{"formula": "Ca1 Cu2 Si2", "sg": "No. 139", "xc": "r2SCAN", "r2SCAN resistivity of a square wire of width 8 nm at 300 K [μΩ cm]": 17.4}
{"formula": "Al1 Ta2 V3", "sg": "No. 194", "xc": "r2SCAN", "r2SCAN resistivity of a square wire of width 8 nm at 300 K [μΩ cm]": 113.4}
{"formula": "LiCuAs", "sg": "F-43m", "xc": "r2SCAN", "r2SCAN resistivity of a square wire of width 8 nm at 300 K [μΩ cm]": 20.1}
{"formula": "C4 Re1 Ta4", "sg": "No. 87", "xc": "r2SCAN", "r2SCAN resistivity of a square wire of width 8 nm at 300 K [μΩ cm]": 58.4}
{"formula": "CsPt10As3", "sg": "Amm2", "xc": "r2SCAN", "r2SCAN resistivity of a square wire of width 8 nm at 300 K [μΩ cm]": 45.8}
{"formula": "Be2 C3 Hf2", "sg": "No. 166", "xc": "r2SCAN", "r2SCAN resistivity of a square wire of width 8 nm at 300 K [μΩ cm]": 52.1}
{"formula": "Al4 Be16 Fe1 Rh3", "sg": "No. 215", "xc": "r2SCAN", "r2SCAN resistivity of a square wire of width 8 nm at 300 K [μΩ cm]": 58.5}
{"formula": "ZrN", "sg": "P63/mmc", "xc": "r2SCAN", "r2SCAN resistivity of a square wire of width 8 nm at 300 K [μΩ cm]": 42.7}
{"formula": "Nb3 Ti1", "sg": "No. 71", "xc": "r2SCAN", "r2SCAN resistivity of a square wire of width 8 nm at 300 K [μΩ cm]": 39.7}
{"formula": "Pt4 Si3 Zn1", "sg": "No. 31", "xc": "r2SCAN", "r2SCAN resistivity of a square wire of width 8 nm at 300 K [μΩ cm]": 43.2}
{"formula": "Be4 C5 Ti3", "sg": "No. 166", "xc": "r2SCAN", "r2SCAN resistivity of a square wire of width 8 nm at 300 K [μΩ cm]": 41.8}
{"formula": "ScNbB4", "sg": "Immm", "xc": "r2SCAN", "r2SCAN resistivity of a square wire of width 8 nm at 300 K [μΩ cm]": 31.3}